{"formula": "Mg4NiO5(100)", "sg": "C2/m", "case": "film 8.6 angstroms in thickness", "xc": "r2SCAN+rVV10", "remark": "doubtful: it includes the strain energy of another functional's geometry", "surface energy per unit area [J/m^2]": 3.6}
{"formula": "Pb7STe6", "sg": "P-1", "case": "neutral Pb on the Te site (site 2 of 3), 28-atom supercell", "xc": "hybrid DFT (HSE06)", "theoretical largest energy gap near the Fermi level [eV]": 0.246, "theoretical energy gap between occupied and unoccupied states [eV]": 0.000}
{"formula": "PtZn2Al", "sg": "P63/mmc", "case": "neutral Al-site vacancy, 32-atom supercell", "xc": "r2SCAN+SOC", "near-Fermi-level density of states (DOS, window half-width ≈ 0.4 eV) [states/eV per atom]": 0.257}
{"formula": "padmaite (PdBiSe)", "case": "(001) face, film 6.4 angstroms in thickness", "xc": "hybrid DFT (HSE06)", "remark": "doubtful: this k-mesh is coarse for a metal", "E_vac − E_CBM [eV]": 4.2}
{"formula": "CaGeO3(11-20)", "sg": "R-3", "case": "film 5.2 angstroms in thickness", "xc": "vdW-DF3-opt2", "remark": "doubtful: it includes the strain energy of another functional's geometry", "surface energy per unit area [J/m^2]": 0.9}
{"formula": "NiAgCu2Al6(010)", "sg": "Cm", "case": "film 8.2 angstroms in thickness", "xc": "DFT (r2SCAN)", "theoretical E_gap [eV]": 0.0}
{"formula": "Ba2LaTaO6", "sg": "R-3", "case": "Sr substituting for Ta, 1 in 4", "xc": "DFT (r2SCAN)", "length of lattice vector a [angstrom]": 6.210, "cell length c [angstrom]": 15.02, "doped-site bond distance d_avg, averaged over the 6 nearest neighbours [angstrom]": 2.369, "per-atom volume change ΔV/V0 [%]": 3.239}
{"formula": "ScInTe2", "sg": "R-3m", "xc": "hybrid DFT (HSE06)", "theoretical E_gap [eV]": 0.0}
{"formula": "Sc2C3N6", "sg": "C2/m", "case": "neutral C-site vacancy (site 1 of 2), 33-atom supercell", "xc": "M06-2X", "theoretical largest energy gap near the Fermi level [eV]": 3.035, "theoretical energy gap between occupied and unoccupied states [eV]": 2.192}
{"formula": "Ti3Mn4Cr", "sg": "Im-3m", "xc": "mTASK", "remark": "doubtful", "near-Fermi-level density of states (DOS, window half-width ≈ 0.4 eV) [states/eV per atom]": 1.012, "spin polarization near EF [%]": -44.27, "maximum local spin moment [Bohr magnetons]": 3.245}
{"formula": "Ti2AlO5(001)", "sg": "Cmcm", "case": "film 19.3 angstroms in thickness", "xc": "DFT (LDA)", "remark": "doubtful: it includes the strain energy of another functional's geometry", "surface energy per unit area [J/m^2]": 1.8}
{"formula": "LaTaN2O", "sg": "P21/m", "experiment": "LaTaN2O (perovskite): optical gap = 2.0 eV (powder, 298 K, diffuse reflectance onset)", "xc": "hybrid DFT (HSE06)", "theoretical largest energy gap near the Fermi level [eV]": 3.380, "theoretical energy gap between occupied and unoccupied states [eV]": 3.380}
{"formula": "YFeGe", "sg": "I4/mmm", "case": "Sn substituting for Ge, 1 in 10", "xc": "DFT (PBEsol)", "energy of substitution [eV]": 0.9}
{"formula": "Y2AsSb", "sg": "P63/mmc", "xc": "PET-MAD-S 1.6 (machine-learned potential)", "volume per atom [A^3/atom]": 28}
{"formula": "ZrTiI4", "sg": "Cm", "case": "free-standing 2D crystal, 3 layers thick", "xc": "r2SCAN+D3(BJ)", "theoretical Eg (direct) [eV]": 0.303}
{"formula": "Cd5HgS3TeSe2", "sg": "Cm", "xc": "Stillinger-Weber (force field)", "shear modulus (VRH average) [GPa]": 30.20, "VRH-averaged elastic modulus E [GPa]": 76.64, "highest Γ-point phonon frequency of the simulation cell [cm⁻¹]": 358.9, "ΔE_mix vs. Cm Cd5HgS3Te3 and Cm Cd5HgS3Se3 [meV atom⁻¹]": 11.49, "ν (Hill average)": 0.269, "isotropic aggregate VP [km s⁻¹]": 4.053}